BeGeAsP in I212121, (011) surface, ending in half a plane of As over Be, from the bulk band edges; r2SCAN; ionization potential 4.7 eV
Al2GeO5 in Pnnm, (101) surface, ending in O over O and AlGe; r2SCAN; outer atoms move out from slab middle (O) 0.06 Å
Sc5O2(301) surface in C2/c, Sc5O2 termination above Sc5O2; r2SCAN; surface energy 1.3 J/m²
Cd3BeTe4 in I-42m, Vac_Cd, 2a site at x = 0, y = 0, z = 0, growth conditions giving the lowest defect formation energy; r2SCAN+rVV10 with HSE06 band edges; formation energy with Fermi level at valence band top (charge +2) 1.53 eV; formation energy with Fermi level at valence band top (charge -1) 2.08 eV; formation energy with Fermi level at valence band top (charge -2) 2.74 eV